Simulation summary

Crystal, Space group, Case, Functional, Remark, Result
otherwise clean 2×2 reconstruction of the GaAs(111)A face, -, "reaction AsH3(g) + Cl* → AsH2* + HCl(g) (exchange with a surface group; the molecule's H atom bonds to the surface group's Cl atom, and the rest of the molecule stays on the surface) at a surface Ga atom, H on an adjacent As, 1.66 nm² surface cell", r2SCAN+rVV10, not checked against measurements, energy barrier measured from the adsorbed state 1.26 eV; ETS − E(separated reactants) 0.69 eV; reverse activation barrier measured from the adsorbed final state 0.16 eV; effective energy barrier including the desorption step (largest climb from any state to any later state) 1.55 eV
the aqueous cleavage of the In-O bond of In(OH)F(H2O)-OIn(OH)2(H2O) (a cluster model of In2O3) by H3PO4, -, "3 further explicit waters, etchant at 1 mol/L, a path on which the metal first binds the new group", B3LYP-D4/C-PCM, "this method missed its lab check; the metal has fewer neighbors than in many solids, so may react far more easily than its film; the metal may hold too few waters; ωB97M-V's barriers on metals are below measured ones; forms with a further bridge, which can be much lower, were left out", free energy rise between the two structures that determine the ωB97M-V barrier (25 °C) 43.4 kJ/mol
"gallium zinc oxide (amorphous, 1 Ga per 1 Zn)", -, "Ga atom (bonded to 4 O; 3.61 Å from the defect) at an O vacancy holding one H (charge +1; as H on metal; the missing O was bonded to 2 Ga and 1 Zn; nearest metals Zn at 1.9 Å, Ga at 2.0 Å, Ga at 3.1 Å, Zn at 3.3 Å and Zn at 3.5 Å)", r2SCAN, "not checked against measurements; a learned potential made the glass; without the cell's charged background, about 0.2 eV higher per unit of positive charge; with the core hole its sign may differ", "ΔEB(Ga 1s, initial state) with respect to the pristine-film Ga average 0.25 eV; initial-state Ga 1s core-level shift (CLS) from the same atom's binding energy in the pristine structure 0.04 eV"
"hydroxylated hexagonal La2O3(0001), with 10.0 OH per nm²", -, "etch step HCl(g) → Cl (on 2 La) + H (on 1 OH) (HCl splitting its H-Cl bond, starting over La and O), computational cell spanning 1.20 nm² in the surface plane", r2SCAN+rVV10, "not checked against measurements; no saddle was found; the surface has many forms, and lower ones may exist; the surface is metastable, as it has a lower form", activation energy relative to the start of the reaction path 0.00 eV
gaseous ScCl2(NHMe), -, name: dichloro(methylamido)scandium, binary-encounter-Bethe (BEB) theory on G0W0 levels//ωB97X-D3(BJ), not checked against measurements, Maxwell-averaged electron ionisation rate coefficient ⟨σv⟩ at Te = 2 eV 3.9e-16 m³/s; Maxwell-averaged electron ionisation rate coefficient ⟨σv⟩ at Te = 3 eV 3.4e-15 m³/s; Maxwell-averaged electron ionisation rate coefficient ⟨σv⟩ at Te = 5 eV 2.3e-14 m³/s; Maxwell-averaged electron ionisation rate coefficient ⟨σv⟩ at Te = 10 eV 1.2e-13 m³/s
SiO₂ on polar 4H-SiC surfaces, -, C atom (bonded to 3 Si at 1.77 to 1.78 Å; 2.1 Å from the defect's centre; 5.9 Å into the 4H-SiC from the interface at the C face (000-1) of 4H-SiC) at a Si vacancy (charge -3; spin moment 1 μB; 3.8 Å into the 4H-SiC from the interface at the C face (000-1) of 4H-SiC) in a stack, r2SCAN ΔSCF on HSE06 geometries, atoms' shifts narrowly missed their lab check; one small model of the interface; the mean of any spin-split line, C 1s binding energy shift with respect to the same atom without the defect -3.08 eV
gaseous AsMe2(NEt2), -, name: (diethylamino)dimethylarsine, r2SCAN-D4//ωB97X-D3(BJ), not checked against measurements, vertical ionization energy 7.55 eV; adiabatic ionisation potential (AIP) 6.86 eV
β-Si₃N₄(0001) covered with NH₂ (6.0 nm⁻²) and NH (6.0 nm⁻²), -, "band of the antisymmetric N-H stretch of NH2 bonded to Si (one mode per cell) at the reacting site after the step N-HfCl(NH2)2* + NH3 → N-Hf(NH2)3* + HCl (earlier: HfCl4 binds at N-H and loses Cl as HCl, then NH3 replaces the grafted group's Cl with NH2, releasing HCl (twice)), cell covering 1.5 square nanometres", rev-vdW-DF2, not checked against measurements; the product may have lower forms, "integrated IR absorption intensity per cell, polarised along the surface normal 0.4 km/mol"
Ga₂O₃ in the amorphous phase, -, "O atom (bonded to 4 Ga; 3.53 Å from the defect) at an O vacancy with one H 2.9 Å away (charge -1; as H on metal; the missing O was bonded to 3 Ga; the metals nearest to the vacant site are Ga at 1.3 Å, Ga at 1.6 Å, Ga at 2.6 Å, Ga at 3.5 Å and Ga at 3.5 Å)", LAK on r2SCAN geometries, such values missed their lab check; a learned potential made the glass; metals trap two of the electrons, C_Q(¹⁷O) 2.83 MHz
ScAl, Pm-3m, "interstitial S, most stable site, S next to 2 Al and 4 Sc, S taken from S2 gas", RPBE on rescaled r2SCAN geometries, not checked against measurements, energy of solution ΔE_sol (ZPE not included) -0.69 eV; E_sol incl. r2SCAN ZPE -0.64 eV
clean Cu₂O(111) surface, -, "O atom (in C2F3O2; bonded to C; accepting an H bond from O) of reacted CF3COOH (split into C2F3O2 (on Cu) and H (on O)), adsorbed at an areal density of 0.81/nm²", r2SCAN on r2SCAN+rVV10 geometries, "another termination may be more stable; the surface is metastable, as it has a lower form; includes a rearrangement of the slab; other products may be lower; less sure, as electrons probably drifted into a level that the hole pulls down", "q_Bader(O) with the core hole (hole charge included) -0.69 e; screening electrons gained by the adsorbate with the core hole (Bader count, which overstates charge transfer) 0.26"
pristine (111) facet of Au, -, "ordered monolayer of the carboxylic acid C7H6O2 (R-COOH → RCOO* + ½ H2, R = phenyl)", optB88-vdW on rev-vdW-DF2 geometries, "not checked against measurements; without the herringbone reconstruction; a small difference, which magnifies errors", ΔE_rxn per additional molecule for a coverage change from 3.43 to 3.92 nm⁻² (exothermic if negative) -1.0 eV; ΔE_rxn per additional molecule for a coverage change from 3.92 to 4.58 nm⁻² (exothermic if negative) -1.2 eV
the transition state of the gas-phase ligand exchange SiH2I2 + Al(N(CH3)2)3 → SiHI2N(CH3)2 + AlH(N(CH3)2)2, -, singlet path, ωB97X-D3(BJ), -, imaginary frequency magnitude 91 cm⁻¹; silicon–aluminum interatomic distance for the additional bond joining the reactants 2.92 Å; MBO of the extra Si–Al bond between the two reactants 0.15; Hirshfeld partial charge summed over the first reactant's atoms -0.03 e
the reaction Rh(hfac)(CO)2* → Rh(hfac)(CO)* + CO* on Rh(111) precovered with 15.9 Zn per nm², -, "1.57 nm² cell, hfac: hexafluoroacetylacetonate", harmonic transition-state theory on RPBE//rev-vdW-DF2, "the barrier may be too high, as the path starts above the reactants' lowest state; may be too fast, as any rise to the separated fragments isn't counted; the reactant is unbound in this method, so this means little", log10 of the forward rate constant in s⁻¹ at 200 °C 11.5; log10 of the forward rate constant in s⁻¹ at 300 °C 12.0; log10 of the forward rate constant in s⁻¹ at 400 °C 12.4
N₂O adsorbed on Ir(111) already carrying 9.7 O adatoms per square nanometre, -, 1.03 nm² of surface per periodic cell, optB88-vdW//rev-vdW-DF2, the same calculation in rev-vdW-DF2 missed its lab check on clean surfaces; the search may have missed a lower arrangement of the layer; it binds differently on the clean surface, adsorption energy penalty vs. the clean surface (positive = weaker binding) 0.29 eV
bilayer of α-In2Se3-type In2Te3 (fourfold side up) on α-In2Se3-type In2Te3 (fourfold side down) with its upper layer shifted 5/12 of the cell's long diagonal from AbBcA AcBbA stacking, -, "sites lettered from the bottom, anions in capitals, AbBcA BaCcB is at 1/3", r2SCAN+rVV10, "not checked against measurements; a layer's own planes slip at some shifts, so it may keep its form only by symmetry", energy referenced to the AbBcA BaCcB stacking order 12.85 meV per unit cell; interlayer gap Δz between the interfacial atomic planes 3.285 Å; ΔV (top vacuum − bottom vacuum) 51.5 mV
Sb_2 on clean rutile TiO₂(110), -, not reacted with the substrate, rev-vdW-DF2, the same calculation in r2SCAN+rVV10 missed its lab check; depends on the slab's thickness, relative energy of the upright or heaped isomer with respect to the flat-lying isomer 0.52 eV
zirconium diboride (ZrB₂), #191, F hopping between interstitial positions, r2SCAN, not checked against measurements, diffusion barrier in the (001) plane without zero-point correction 1.30 eV; migration energy Em within the (001) plane including zero-point energy 1.27 eV
"N(CH₃)₂-precovered (3.6 nm⁻²), Al-terminated Al₃Ti(110) with adsorbed AlI₃", -, 1.4 nm² of surface per periodic cell, RPBE//rev-vdW-DF2, "the same calculation in rev-vdW-DF2 missed its lab check on clean surfaces; the layer rearranges into a higher form than its reference, and a lower one may exist", adsorption energy (negative values indicate binding) 0.72 eV
clean GaN(101̄0) surface, -, "Br atom (bonded to H, and to Ga of the surface) of intact adsorbed HBr, adsorbed at an areal density of 1.01/nm²", PBEsol ΔSCF on r2SCAN+rVV10 geometries, "not checked against measurements; at best metastable, as a reacted form is lower", Br 3d5/2 BE shift (reference: Br attached to H in HBr vapor) -0.89 eV
protolytic equilibrium [Sn(C₂H₃O₂)(OH)₃(H₂O)₂] ⇌ [Sn(C₂H₃O₂)(OH)₄(H₂O)]⁻ + H⁺ in aqueous medium, -, "ligand, in any protonation state: acetate", r2SCAN-D4/SMD//B3LYP-D4 with no outer waters and a literature proton hydration energy, the same calculation in ωB97M-V/SMD missed its lab check; the method's mean absolute error on like measurements is 4.0 log units, −log Ka at 25 °C 3.6
polar Pca2₁ orthorhombic Hf₀.₅Zr₀.₅O₂, -, "(101) layer under equibiaxial strain of +2%, one Hf₁₆Zr₁₆O₆₄ special quasi-random cell, domain-wall-free polarization reversal through the tetragonal phase", r2SCAN+rVV10, this method missed its lab check; the tetragonal structure is distorted; real films switch at far lower fields, "intrinsic Ec from the steepest slope of the path (forward) 10.7 MV/cm; Ec,int from the path's maximum slope, backward direction 10.4 MV/cm"
vacuum-separated HfO₂ (100) slab containing 6 cation layers and constructed from the monoclinic structure (space group P21/c), -, "with 1 × (2 N in place of 3 O) per side per cell, in-plane cell area 27 Å²", PBEsol on r2SCAN+rVV10 geometries, not checked against measurements, abs(E_vac(top face) − E_vac(bottom face)) 0.00 eV
bare monoclinic-phase ZrO₂ (1̄11) substrate, -, "N atom (bonded to N) of intact adsorbed N2O, adsorbed at an areal density of 0.75/nm²", r2SCAN on r2SCAN+rVV10 geometries, "less sure, as electrons probably drifted into a level that the hole pulls down", "q_Bader(N) with the core hole (hole charge included) -0.20 e; screening electrons gained by the adsorbate with the core hole (Bader count, which overstates charge transfer) 0.35"